Simulation summary

crystal	symmetry	functional	mixing energy relative to ScSeCl and ScTeCl in the Pmmn structure [meV atom⁻¹]
Sc2TeSeCl2	C2/c	rev-vdW-DF2	8.064